[ωB97X-D3(BJ)] the gas-phase abstraction AlH(CH3)2 + Cl → AlH(CH2)(CH3) + HCl: activation entropy at 298 K and 1 bar (from separated reactants, doublet path) = -118.0 J/(mol K), zero-point contribution to the activation enthalpy (from separated reactants, doublet path) = -11.1 kJ/mol
[HSE06 on r2SCAN+rVV10 geometries] cerium-doped ZrO2 in the polar Pca2_1 phase, Ce on 12.5% of cation sites, cell relaxed to zero stress, single Zr28Ce4O64 SQS, all units switched together through Pbcm, oxygen penetrating the cation planes: calculated band gap (at the transition state) = 3.87 eV
[HSE06 on r2SCAN+rVV10 geometries] monoclinic (P21/c) HfO2 with Zn on 9.38% of the cation sites and compensating vacancies on 4.69% of the O sites, stress-free, one quasi-random Hf29Zn3O61 cell (remark: not checked against measurements): highest filled level relative to the polar Pca21 phase's (aligned at the anions) = -0.08 eV, lowest empty level relative to the polar Pca21 phase's (aligned at the anions) = 0.05 eV
[RPBE] a 4-atom Al cluster on Co(0001), lowest flat-lying form: shortest Al-Al distance within the cluster = 2.69 Å, shortest distance to a surface Co atom = 2.41 Å, net Bader charge on the cluster = 2.86 e, net Hirshfeld spin moment on the cluster = 0.2 μB, adhesion energy against the free cluster frozen in this shape (positive if bound) = 8.65 eV
[transition-state theory on r2SCAN+rVV10] clean (110) surface of tungsten, reaction SiH(NMe2)3 → SiH(NMe2)2* + NMe2* (SiH(NMe2)3 = tris(dimethylamino)silane), in-plane cell area 1.13 nm², pressure of the gas 10 Pa (remark: this method missed its lab check on sticking probabilities; with estimated vibrations): log10 of the net rate per site in s⁻¹, ignoring competing reactions (150 °C) = 4.3, log10 of the net rate per site in s⁻¹, ignoring competing reactions (250 °C) = 4.3, log10 of the net rate per site in s⁻¹, ignoring competing reactions (350 °C) = 4.2, log10 of the net rate per site in s⁻¹, ignoring competing reactions (450 °C) = 4.2
[DFT-PBEsol] interstitial oxygen in a monoclinic HfO2(010) stack between TiN(001) electrodes, enriched by 3.7 O per nm², in the electrode, 2.3 Å from interface 1, 9.4×10¹³ cm⁻² (remark: one site in one model; the defect moves or rebonds away from this site): Bader charge of the O atom = -1.33 e
[HSE06 (relaxed in HSE06)] H at an interstitial site in amorphous In-Ga-Zn oxide (In:Ga:Zn = 3:1:1 at. ratio), 168-atom cell, configuration 2 (remark: a learned potential made the glass; the activation energy is too high, to judge by measurements; the highest saddle's energy is only estimated): long-range migration barrier from the deepest site (charge +1) = 1.44 eV
[r2SCAN+rVV10] a regular In-O bond near the interface of amorphous SiO2 on amorphous InGaZnO4 (model 2), 0.4 Å into the amorphous SiO2 from interface 1, total charge 0, reaction: among the atoms of In-O + HCl, a step that breaks In-O, In-O and In-O and forms In-O, In-O, In-Cl and Zn-O (remark: one path at one site in one model; a more direct path may be much lower; an end point may not be fully relaxed; may include a change elsewhere in the stack; not checked against measurements): forward barrier = 0.57 eV, reverse barrier = 0.52 eV
[HSE06 on r2SCAN geometries] amorphous In-Ga-Zn oxide (In:Ga:Zn = 4:1:1), O atom (bonded to 3 In; 2.31 Å from the defect) at an O vacancy holding one H (charge +1; as H on metal; the missing O was bonded to 4 In; nearest metals In at 2.0 Å, In at 2.1 Å, In at 2.2 Å, In at 2.8 Å and In at 3.7 Å) (remark: such values missed their lab check; a learned potential made the glass): quadrupole coupling C_Q of ¹⁷O = 4.59 MHz
[ωB97M-V//ωB97X-D3(BJ)] gas-phase DI channel e⁻ + GeF(NH2) → 2e⁻ + Ge(NH2)⁺ + F (remark: not checked against measurements): thermochemical threshold energy at 0 K = 12.27 eV
[r2SCAN+rVV10] a-Al2O3 (7.2 OH/nm²), tetrakis(dimethylamido)molybdenum adsorbed on a full inhibitor layer of (dimethylamino)trimethylsilane (bound by SiMe3(NMe2) + H* → SiC3H9* + C2H7N; 2.7 per nm²), cell footprint 1.11 nm² (remark: one patch of a glass that a learned potential made; the slab has a lower form): shortest distance from the molecule's H to an inhibitor's H = 2.27 Å, height of the precursor's Mo above the undisturbed layer's top heavy atom = 2.4 Å, net Bader charge of the adsorbed molecule = 0.00 e
[DFT-r2SCAN] O vacancy near the monoclinic-HfO2(001)/amorphous-SiO2 interface, in monoclinic HfO2, 5.9 Å from interface 1, at a 3-Hf coordinated site (remark: one site in one model; the same calculation in HSE06 missed its lab check): effective correlation energy U (charge +1) = 0.53 eV, effective correlation energy U (charge 0) = 1.24 eV, effective correlation energy U (charge -1) = 0.16 eV
[DFT-r2SCAN] Ga-Zn-O in the amorphous phase (Ga:Zn at. ratio 1:2), Ga atom (bonded to 4 O; 3.85 Å from the defect) at an O vacancy (charge 0; the missing O was bonded to 1 Ga and 2 Zn; nearest metals Ga at 1.5 Å, Zn at 1.6 Å, Zn at 2.0 Å, Ga at 3.1 Å and Zn at 3.6 Å) (remark: such values missed their lab check; a learned potential made the glass): quadrupole coupling C_Q of ⁷¹Ga = 9.6 MHz, field-gradient asymmetry η = 0.48
[DFT-r2SCAN] amorphous InGaZnO4 (cooled at 270 K/ps), Ga atom (neighbours O at 1.81, 1.87, 1.89 and 1.90 Å; nearest metal Ga at 2.97 Å; 2.11 Å from the defect) at an O vacancy (charge +2; the missing O was bonded to 2 In and 1 Ga; nearest metals Ga at 2.1 Å, In at 2.4 Å, In at 2.8 Å, Ga at 3.5 Å and In at 3.8 Å) (remark: not checked against measurements; a learned potential made the glass; includes a lasting rearrangement of the glass; without the cell's charged background, about 0.2 eV higher per unit of positive charge; with the core hole its sign may differ): initial-state Ga 1s binding-energy shift (relative to its element's mean in the defect-free film) = 0.60 eV, initial-state Ga 1s binding-energy shift (relative to the same atom without the defect) = 0.89 eV
[DFT-r2SCAN] amorphous SiO2 film with Pt(111) top and bottom electrodes, int. 2 (remark: one small model of the interface; the same calculation in HSE06 failed its lab check on electron barriers): hole barrier from the Fermi level to the oxide's VBM = 2.67 eV
[transition-state theory on r2SCAN-D4//PBE0-D3(BJ) with Lindemann falloff] gas-phase reaction W(CH3)6 → W(CH2)(CH3)4 + CH4 (remark: the same calculation in ωB97M-V missed its lab check on main-group rates): log10 of the rate constant in s⁻¹ (300 °C, in 100 Pa of N2) = 1.2
[rev-vdW-DF2] atomic H adsorbed on Ru/Si-terminated RuSi(110) (CsCl structure), 0.97 nm² of surface per periodic cell (remark: the surface itself rearranges): work function (20.6 per nm²) = 4.60 eV, mean Bader charge per adsorbate (20.6 per nm²) = -0.25 e, work function (23.7 per nm²) = 4.37 eV, mean Bader charge per adsorbate (23.7 per nm²) = -0.26 e
[r2SCAN+rVV10] rock salt ZnO with uncompensated vacancies on 2.08% of the O sites, stress-free, Zn48O47 cell (remark: not checked against measurements): lattice constant a = 4.252 Å
[DD-PBE0 on HSE06 geometries] bixbyite indium oxide in Ia-3, Ru-for-In substitution, charge +2, spin 3/2, on the In site with 6 O at a mean 2.18 Å, about S6 symmetry, nucleus: O with 4 In at 2.10 to 2.26 Å, 4.04 Å from the atom with the most spin, mean of 6 alike: isotropic ¹⁷O hyperfine coupling a = -2.00 MHz, axial ¹⁷O hyperfine coupling b (A∥ = a + 2b) = -0.67 MHz, quadrupole coupling eQVzz/h of ¹⁷O = -1.52 MHz, net spin on the atom (in its Voronoi cell) = 0.019 electrons
[scalar-relativistic LDA] isolated Ti⁰–Zn⁰ atom pair, most stable electronic state found, E = 0 for the dissociated atoms (remark: not checked against measurements): interaction energy (1.8 Å apart) = 2.175 eV, interaction energy (2 Å apart) = 0.323 eV, interaction energy (2.2 Å apart) = -0.510 eV, interaction energy (2.4 Å apart) = -0.822 eV
[DFT-PBEsol] rs-GaN with 25 cation% Ca and 12.5 cation% Ta, fully relaxed, single Ga30Ca12Ta6N48 SQS (remark: the same calculation in r2SCAN+rVV10 missed its lab check): energy relative to the wurtzite phase = 245.6 meV per formula unit
[PBEsol + Landauer transport] substitutional C on Si sites at the (101) twin boundary in C54 TiSi2, 1.24 solute atoms nm⁻², cell setting with a shortest and c longest (remark: the same calculation in r2SCAN missed its lab check on pure metals' clean boundaries; may not be converged): specific resistance added to the clean boundary's = 0.029 fΩ m², specific resistance = 0.999 fΩ m², mean electron reflection probability = 39.1 %, Landauer conductance per area = 0.3916 ×10¹⁵ S/m²
[a mean-field microkinetic model on RPBE//rev-vdW-DF2 (worse than guessing on published processes)] Ru(COD)(CO)3/NH3 thermal ALD process for Ru on Ru(0001), doses: 10 Pa for 2 s then 100 Pa for 10 s, with 5 s purges, cod: 1,5-cyclooctadiene (remark: this model missed its lab check; the model has no sink for the precursor's carbon, so any that stays limits growth; no growth of Ru, with solid C favoured; that may be false, as this functional puts deposition too far uphill): net Ru growth per cycle (100 °C) = 0.00 atoms/nm², net Ru growth per cycle (200 °C) = 0.00 atoms/nm², net Ru growth per cycle (300 °C) = 0.00 atoms/nm², net Ru growth per cycle (400 °C) = 0.00 atoms/nm²
[HISS] normal O site near the interface of an amorphous Al2O3 film on amorphous InGaZnO4, 3.2 Å into the amorphous Al2O3 from interface 1, total charge +1, reaction: O-H → H on another O, sought towards the channel's middle (remark: one path at one site in one model; the products have a lower arrangement; not checked against measurements): reverse barrier = 0.74 eV, reaction energy (final less initial state) = 0.06 eV